Simulation summary

| formula | symmetry | system | method | remark | highest phonon wavenumber at q = 0 (without LO–TO splitting) [cm⁻¹] |
|---|---|---|---|---|---|
| Ag2ZnSnS4 | I-4 | - | PBEsol+D3(BJ) | without LO-TO splitting | 348 |
| hexagonal PbMgSSe | P6̄m2 | - | rVV10 | without LO-TO splitting | 334 |
| MgZrIrAl | F-43m | on the lattice of MgZrIrIn | PET-MAD-S 1.6 (machine-learned potential) | without LO-TO splitting | 297 |
| orthorhombic Ga₅ZnNb₂ | Cmmm | - | r2SCAN | without LO-TO splitting | 269 |
| cubic SnIrNb₆ | Pm3̄ | - | PBEsol | without LO-TO splitting | 248 |
| tetragonal CuBa₄NaC₂O₁₀ | I4̄2m | at 6 GPa | r2SCAN | without LO-TO splitting | 1471 |
| tetragonal NbZrSi₂As₂ | P4mm | - | PBEsol | without LO-TO splitting | 383 |
| orthorhombic ordered MgS₀.₂₅Se₀.₂₅Te₀.₅ | Amm2 | - | PBEsol | without LO-TO splitting | 300 |
| MgLi2SnTe4 | I-4 | at 1 GPa | HSE06 | without LO-TO splitting | 340 |
| rhombohedral SnPb₃O₆ | R3̄ | at 3 GPa | PET-OMat-S (machine-learned potential) | without LO-TO splitting | 632 |
| tetragonal IrCrTa₂ | P4/mmm | - | r2SCAN | without LO-TO splitting | 283 |
| cubic Ni₃Nb | Pm3̄n | - | PET-OMAD-S (machine-learned potential) | without LO-TO splitting | 368 |
| trigonal TlSiS₃ | P3̄1m | +1.5% biaxial strain in the (0001) plane | rVV10 | without LO-TO splitting | 480 |
| TiVP | P-62m | - | MACE-MPA-0 (machine-learned potential) | without LO-TO splitting | 468 |
| orthorhombic ordered Mg₀.₅Hg₀.₅Te | Pmn2₁ | - | LDA | without LO-TO splitting | 228 |
| orthorhombic SnGe₅ | Imm2 | +3% biaxial strain in the (010) plane | PET-MAD-S 1.6 (machine-learned potential) | without LO-TO splitting | 268 |
| trigonal GeHf₂C₃ | P3m1 | - | PBEsol | without LO-TO splitting | 712 |
| tetragonal CuRuHfSi₂ | I4̄m2 | +2.25% biaxial strain in the (001) plane | HSE06 | without LO-TO splitting | 533 |
| trigonal Fe₅ZrO₃ | P31m | on the lattice of ZrTi5O3 | SevenNet-0 (machine-learned potential) | without LO-TO splitting | 629 |
| MgCd2ZnSe4 | R3m | - | HSE03 | without LO-TO splitting | 303 |
| trigonal Cd₃Ni₂ | P3̄m1 | on the lattice of Pd2Cd3 | HSE06 | without LO-TO splitting | 150 |
| rhombohedral C₃Si₅Ge₈ | R3m | - | PBEsol | without LO-TO splitting | 629 |
| monoclinic Sn₃Pb₃Se₂Te₄ | C2/m | -3% biaxial strain in the (010) plane | PBEsol | doubtful: differences from other cells or methods may come from unequal k-meshes, smearings or other settings; without LO-TO splitting | 136 |
| Pt2CoIn | P4/mmm | on the lattice of Pt2AuIn | HSE06 | without LO-TO splitting | 173 |
| CaScCu2Pb2 | P-3m1 | +1.5% biaxial strain in the (0001) plane, other dimensions held | r2SCAN | without LO-TO splitting | 197 |
| orthorhombic Cu₃BaO₄ | Cmmm | +2% biaxial strain in the (010) plane | r2SCAN | without LO-TO splitting | 578 |
| orthorhombic Ga₂In₂N₃As | Pmm2 | +3.6% biaxial strain in the (010) plane, other dimensions held | r2SCAN | without LO-TO splitting | 515 |
| orthorhombic In₂NaCl₃ | Immm | - | BLYP | doubtful: it relaxed to a cell whose proportions differ from the given one's by over 8%; without LO-TO splitting | 132 |
| trigonal Si₅C | P3m1 | at 2 GPa | HSEsol | without LO-TO splitting | 772 |
| Co6N | P-31m | - | HSE06 | without LO-TO splitting | 574 |
| hexagonal close-packed Al | - | +1.6% uniaxial strain along [0001], other dimensions held | LDA | without LO-TO splitting | 300 |
| hexagonal VSe | P6₃/mmc | +2% uniaxial strain along [0001] | MACE-MPA-0 (machine-learned potential) | not the ground state; without LO-TO splitting | 201 |